Calculated properties

Within r2SCAN, the recoil ejection of H from the surface of clean Mo(110) surface after addition of 28.6 H/nm² (PKA: outermost H with 1 H–Mo bond to the surface, direction: outward normal, cell: 0.84 nm², temperature: 0 K) is found to have a bond length d_H–Mo to the substrate before the impulse of 1.69 angstrom, an initial Bader charge of the H recoil atom of -0.18 e and an average net atomic charge (Bader) per Mo atom bonded to it before the recoil is applied of 0.96 e.